Ti₃NbGaGe₇(131̄) surface (C2, No. 5) was studied in r2SCAN, where its surface energy equals 1.45 J/m².